Computed values

crystal	case	functional	remark	result
charge-compensated La-doped tetragonal HfO$_{2}$ (P42/nmc) with La on 6.25% of cation sites and vacancies on 1.56% of O sites	in-plane cell vectors of the polar phase's (001) plane scaled by -1% biaxial strain, own orientation of lowest energy, one special quasi-random Hf$_{30}$La$_{2}$O$_{63}$ cell	r2SCAN+rVV10	the tetragonal cell is distorted, and is tetragonal only on average	crystal volume per cation-sublattice site 33.45 Å³; mean biaxial stress (tension positive) -5.0 GPa
Ce-alloyed polar Pca2₁ Hf$_{0.5}$Zr$_{0.5}$O$_{2}$ with Ce on 6.25% of cation sites	biaxially strained (-3%) (001) film, single Hf$_{15}$Zr$_{15}$Ce$_{2}$O$_{64}$ SQS, coherent polarization reversal through the tetragonal structure	r2SCAN+rVV10	-	saddle-point volume per cation site 32.61 Å³; calculated band gap (at the transition state) 2.70 eV
wurtzite GaN co-doped with Ca (16.7% of cation sites) and Si (16.7% of cation sites)	(0001) layer biaxially strained by +2%, one Ga$_{32}$Ca$_{8}$Si$_{8}$N$_{48}$ quasirandom cell, no configurational averaging	r2SCAN+rVV10	-	crystal volume per cation-sublattice site 24.17 Å³; c/a ratio 1.556; mean u parameter 0.3860; mean biaxial stress (tension positive) 6.2 GPa
Si-alloyed polar Pca2₁ Hf$_{0.5}$Zr$_{0.5}$O$_{2}$ with Si on 6.25% of cation sites	(111) film with ε$_{xx}$ = ε$_{yy}$ = -1% in the film plane, one Hf$_{15}$Zr$_{15}$Si$_{2}$O$_{64}$ SQS supercell, homogeneous reversal, former spacer layers carrying the polarization afterwards and former polar layers acting as spacers	r2SCAN+rVV10	another path to the same state is lower	saddle-point volume per cation site 34.03 Å³; calculated band gap (at the transition state) 4.97 eV
wurtzite-type GaN with scandium substituted on 33.3% of the cation sites	(0001) thin film, +2% epitaxial strain, one Ga$_{32}$Sc$_{16}$N$_{48}$ SQS supercell, lowest unconstrained path found for ferroelectric switching of 48 f.u.	r2SCAN+rVV10	-	saddle-point volume per cation site 24.94 Å³; saddle-point c/a ratio 1.512; calculated band gap (at the transition state) 2.37 eV
Hf$_{0.5}$Zr$_{0.5}$O$_{2}$:Al (Pca2₁, 6.25% cation-site substitution, 1.56% of O sites vacant for charge balance)	(111) film with ε$_{xx}$ = ε$_{yy}$ = 0% in the film plane, one Hf$_{15}$Zr$_{15}$Al$_{2}$O$_{63}$ SQS supercell, homogeneous reversal, former spacer layers carrying the polarization afterwards and former polar layers acting as spacers	r2SCAN+rVV10	the band's highest image may be no saddle; another path to the same state is lower	saddle-point volume per cation site 34.49 Å³; calculated band gap (at the transition state) 4.03 eV
tetragonal (P42/nmc) ZrO2 with V on 12.5% of the cation sites and N on 6.25% of the anion sites	stress-free, one quasi-random Zr28V4O60N4 cell	r2SCAN+rVV10	the tetragonal cell is distorted, and is tetragonal only on average	crystal volume per cation-sublattice site 33.61 Å³
rock salt Al0.75Sc0.25N with Mg on 6.25% of the cation sites and compensating vacancies on 2.08% of the N sites	stress-free, one quasi-random Al33Sc12Mg3N47 cell	r2SCAN+rVV10	-	crystal volume per cation-sublattice site 18.41 Å³
O-deficient orthorhombic Pca2_1 Hf$_{0.25}$Zr$_{0.75}$O$_{2}$ with uncompensated vacancies on 1.56% of the O sites	0 GPa, one Zr$_{24}$Hf$_{8}$O$_{63}$ quasirandom supercell, lowest of the unconstrained ferroelectric switching paths found, 32 formula units	r2SCAN+rVV10	-	saddle-point volume per cation site 33.69 Å³; calculated band gap (at the transition state) 1.66 eV
AlN in the flat-layer P6_3/mmc-type hexagonal structure (planarity imposed), 33.3% of cation sites occupied by Y	zero pressure, one Al$_{32}$Y$_{16}$N$_{48}$ SQS	r2SCAN+rVV10	-	crystal volume per cation-sublattice site 24.44 Å³; c/a ratio 1.293
polar orthorhombic (Pca21) HfO2 with Al on 6.25% of the cation sites and compensating vacancies on 1.56% of the O sites	(111) film at 0% biaxial strain, one quasi-random Hf30Al2O63 cell, uniform polarization reversal with the polar and spacer layers swapping roles	r2SCAN+rVV10	another path to the same state is lower	saddle-point volume per cation site 34.21 Å³; calculated band gap (at the transition state) 4.27 eV
Hf$_{0.5}$Zr$_{0.5}$O$_{2}$:Y (Pca2₁, 6.25% cation-site substitution, 1.56% of O sites vacant for charge balance)	(111) film with ε$_{xx}$ = ε$_{yy}$ = +1% in the film plane, one Hf$_{15}$Zr$_{15}$Y$_{2}$O$_{63}$ SQS supercell, homogeneous reversal, former spacer layers carrying the polarization afterwards and former polar layers acting as spacers	r2SCAN+rVV10	-	saddle-point volume per cation site 34.03 Å³; calculated band gap (at the transition state) 4.11 eV
rock salt Al0.75Sc0.25N with Ti on 12.5% of the cation sites and compensating vacancies on 4.17% of the cation sites	stress-free, one quasi-random Al28Sc12Ti6N48 cell	r2SCAN+rVV10	-	crystal volume per cation-sublattice site 18.50 Å³
wurtzite AlN with La on 8.33% of the cation sites, with the dopants filling adjacent basal planes in turn	stress-free, Al44La4N48 cell, uniform polarization reversal through the layered hexagonal structure	r2SCAN+rVV10	-	saddle-point volume per cation site 21.36 Å³; saddle-point c/a ratio 1.292; calculated band gap (at the transition state) 2.40 eV
wurtzite-type AlN with erbium substituted on 16.7% of the cation sites	unstressed, one Al$_{40}$Er$_{8}$N$_{48}$ SQS, uniform polarity inversion across the flat-layer hexagonal state	r2SCAN+rVV10	4f levels left out	saddle-point volume per cation site 21.71 Å³; saddle-point c/a ratio 1.285; calculated band gap (at the transition state) 2.58 eV
polar orthorhombic (Pca21) HfO2 with N on 3.12% of the anion sites and compensating vacancies on 1.56% of the O sites	(111) film at 0% biaxial strain, Hf32O61N2 cell	r2SCAN+rVV10	-	crystal volume per cation-sublattice site 33.26 Å³; mean polar shift of the anions from ideal fluorite positions 0.273 Å; mean biaxial stress (tension positive) 0.5 GPa